First-principles data

When the reaction Ti(CH3CH(CH3)O)4* → Ti(CH3CH(CH3)O)3* + CH3CH(CH3)O* on Si-terminated C54-TiSi2(111) is calculated with r²SCAN+rVV10//rev-vdW-DF2 (remark: the same calculation in rev-vdW-DF2 missed its lab check), the barrier height from the adsorbed reactant to the transition state is 1.38 eV and the transition-state energy relative to the gas-phase reactant is -0.62 eV.

When Ir(Ag) Σ11 (113)/[1-10] symmetric tilt grain boundary, fcc Ir host with Ag at the boundary (optimal segregation site, A = 0.86 nm² per solute atom) is calculated with r2SCAN, the d_min(Ag-Ir) at the Ag solute is 2.77 Å, the Bader charge of the silver solute is 0.21 e and the Voronoi volume of the Ag solute is 15.7 Å³.